Computed values

compound & symmetry & system & theory & remark & result \\
\hline
RbSe3 & P-1 & - & DFT-PBEsol & doubtful: it relaxed to a cell whose proportions differ from the given one's by over 8% & formation energy from the elements -0.50 eV/atom \\
SiC & No. 44 & neutral Si on the C site (Si$_{\mathrm{C}}$) (site 3 of 3), periodic cell with 30 atoms & GFN1-xTB (tight binding) & - & density of electronic states g(E) within roughly 0.4 eV on either side of the Fermi level 0.152 states/eV per atom \\
Y$_{2}$Se$_{2}$Te & No. 71 & I on the Te site (I$_{\mathrm{Te}}$), 1/7 substitution & vdW-DF-C09 & doubtful: it includes the strain energy of another functional's geometry & substitution energy -0.44 eV \\
Ta2W3CrN6 & C2/m & - & DFT (r2SCAN) & - & mean separation ⟨d⟩ between tungsten and its 6 closest neighbors 2.195 Å \\
Sc$_{6}$Se$_{2}$S$_{3}$ & No. 12 & - & DFT (r2SCAN) & - & unit-cell edge length a 6.401 Å; unit-cell edge length b 11.10 Å; unit-cell parameter c 6.507 Å \\
Sr$_{2}$OTe & No. 63 & - & DFT (r2SCAN) & - & atomic volume 28.5 Å3/atom \\
A15 Cr$_{3}$Si & - & Sn on the Si site (Sn$_{\mathrm{Si}}$), 1/8 substitution & HLE17 & - & density of electronic states g(E) within roughly 0.4 eV on either side of the Fermi level 0.811 states/eV per atom \\
CuNiIrS$_{4}$ & No. 74 & Al on the Ir site (Al$_{\mathrm{Ir}}$), 1/4 substitution & vdW-DF-C09 & - & density of electronic states g(E) within roughly 0.4 eV on either side of the Fermi level 0.474 states/eV per atom \\
ScMoC$_{2}$ & - & (11-20)-oriented slab, thickness t ≈ 8 Å (ordered-cell indices), Y substitution at the outermost Sc sites & DFT (r2SCAN) & - & magnetic moment 0.14 μB per atom \\
(100) YPdAs$_{2}$ surface & No. 129 & 12.0 Å thick film & hybrid DFT (HSE06) & doubtful: it includes the strain energy of another functional's geometry & surface formation energy 0.98 J m-2 \\
Nb$_{8}$V & No. 139 & neutral Nb vacancy defect (Va$_{\mathrm{Nb}}$) (14-fold site), periodic cell with 27 atoms & DFT-PBEsol & - & density of electronic states g(E) within roughly 0.4 eV on either side of the Fermi level 1.355 states/eV per atom \\
Nb2Co3Ge & P63/mmc & - & PET-OMat-S (machine-learned potential) & - & formation energy from the elements -0.32 eV/atom \\
AuAgIn & - & (001)-oriented slab, approx. thickness 9 Å, Cu instead of the outermost Au & DFT-PBEsol & doubtful & density of electronic states g(E) within roughly 0.2 eV on either side of the Fermi level 0.329 states/eV per atom \\
HfTi4C5 & I4/m & neutral Hf vacancy, 40-atom cell & HSE12s & - & density of electronic states g(E) within roughly 0.4 eV on either side of the Fermi level 0.159 states/eV per atom \\
BaSr$_{2}$Mg & No. 12 & Ag on the Mg site (Ag$_{\mathrm{Mg}}$), 1/8 substitution & DFT-PBEsol & - & density of electronic states g(E) within roughly 0.4 eV on either side of the Fermi level 1.152 states/eV per atom \\
RbYIn$_{2}$I$_{6}$ & No. 146 & - & DFT (LDA) & - & directionally averaged hole effective mass (harmonic mean) 0.600 mₑ \\
SrMg$_{6}$Al$_{2}$ & No. 123 & - & r²SCAN+SOC & - & density of electronic states g(E) within roughly 0.4 eV on either side of the Fermi level 0.372 states/eV per atom \\
YMn2Si2 & I4/mmm & (100) surface, 3.8 Å film & HSE12 & doubtful & WF 4.07 eV \\
(11-20) NiAgCu$_{2}$Al$_{6}$ surface & No. 156 & 8.3 Å thick film & hybrid DFT (HSE06) & doubtful: it includes the strain energy of another functional's geometry & surface formation energy 1.10 J m-2 \\
Pb3SSeTe & P21/m & - & hybrid DFT (HSE06) & - & theoretical minimum vertical band gap 1.476 eV \\
AuCu$_{4}$ & No. 139 & - & DFT (LDA) & - & density of electronic states g(E) within roughly 0.2 eV on either side of the Fermi level 0.300 states/eV per atom \\
Zr$_{6}$RhSb$_{2}$ & No. 157 & neutral Zr vacancy defect (Vac$_{\mathrm{Zr}}$) (13-fold site), periodic cell with 27 atoms & r²SCAN+SOC & - & density of electronic states g(E) within roughly 0.4 eV on either side of the Fermi level 0.874 states/eV per atom \\
IrCo$_{6}$Ni & No. 187 & neutral Co vacancy defect (Vac$_{\mathrm{Co}}$) (site 1 of 2), 24-atom simulation cell, with respect to the elemental phases & optB88-vdW & doubtful: it includes the strain energy of another functional's geometry & formation enthalpy 1.81 eV \\
Sc2CoSi2 & P4/mbm & - & hybrid DFT (HSE06) & doubtful: it includes the strain energy of another functional's geometry & formation energy from the elements -0.69 eV/atom \\
FrNa$_{2}$AsS$_{4}$ & No. 121 & - & DFT-PBEsol & without LO-TO splitting & top zone-centre optical mode 397 cm^-1 \\
TiMoSi4 & C2/m & (100) surface, 13.5 Å film & r²SCAN-L & - & density of electronic states g(E) within roughly 0.2 eV on either side of the Fermi level 0.529 states/eV per atom \\
AuCu$_{2}$ & No. 141 & - & optB86b-vdW & - & density of electronic states g(E) within roughly 0.4 eV on either side of the Fermi level 0.283 states/eV per atom \\
Ba$_{3}$AlN$_{3}$ & No. 176 & - & WC & - & theoretical maximum bandgap in the neighbourhood of the Fermi energy 0.441 eV; theoretical E$_{LUMO}$ − E$_{HOMO}$ 0.441 eV \\
ilmenite ZnSnO$_{3}$ & - & Be on the Zn site (Be$_{\mathrm{Zn}}$), 1/8 substitution & PET-OMAD-S (machine-learned potential) & - & substitution energy -1.31 eV \\
TiPt2S2Se4 & P-3m1 & - & GFN1-xTB (tight binding) & doubtful: it relaxed to a cell whose proportions differ from the given one's by over 8% & density of electronic states g(E) within roughly 0.4 eV on either side of the Fermi level 1.014 states/eV per atom \\
(100) BeZnS$_{2}$ surface & No. 31 & 10.8 Å thick film & SCAN & doubtful: it includes the strain energy of another functional's geometry & surface formation energy 0.57 J m-2 \\
ScInGaN$_{3}$ & No. 9 & neutral In vacancy defect (Vac$_{\mathrm{In}}$), 36-atom simulation cell, with respect to the elemental phases & hybrid DFT (HSE06) & - & formation enthalpy 6.29 eV \\